First-principles data

| crystal | symmetry | theory | magnetic moment [μ_B/atom] |
|---|---|---|---|
| Cu1 H1 P1 Sr1 | P4/nmm, #129 | r2SCAN | 0.00 |